First-principles data

The (100) surface of BaNiSi (P4/nmm) (8.0 Å film) was studied in DFT (PBEsol), where its calculated band gap Eg equals 0.00 eV.
Within r²SCAN+SOC, the Zn_Au⁰ defect (14-fold site) in tetragonal ZnAu₂Sc₂Mg₃ (P-4m2) (32-atom cell, from the pure elements) (remark: doubtful: it includes the strain energy of another functional's geometry) is found to have a formation energy of 1.14 eV.
Within rev-vdW-DF2, a neutral Pt-on-P antisite in Sc6PtP2Se3 (P-1) (36-atom cell) is found to have an electronic density of states near the Fermi level (within about 0.4 eV) of 0.521 states/eV per atom.
Within r2SCAN meta-GGA, the Oᵢ⁰ defect in tetragonal Ni₁₂Y (I4/mmm) (26-atom cell) (remark: doubtful) is found to have a total magnetization of the cell of 14.8 μB.
Within MS1, the C_As defect in tetragonal In₄P₂AsSb (I-4) (1 in 5) (remark: doubtful: it includes the strain energy of another functional's geometry) is found to have a substitution energy of 3.63 eV.
monoclinic Ni₃MgCaO₈ (Cm) was studied in r2SCAN meta-GGA (remark: doubtful), where its hole effective mass (harmonic mean over directions) equals 6.263 mₑ.
A (100) film of SrMg2Ir2 (about 11 Å thick (on the ordered crystal's own axes)) was studied in DFT-LDA, where its electron work function equals 4.01 eV.
monoclinic Pb₄Sr₂I₁₁Br (Pm) was studied in vdW-DF2 (remark: doubtful: it includes the strain energy of another functional's geometry), where its SrPb₂Br₆–SrPb₂I₆ mixing energy (R-3m endmembers as reference) equals -6.388 meV/atom.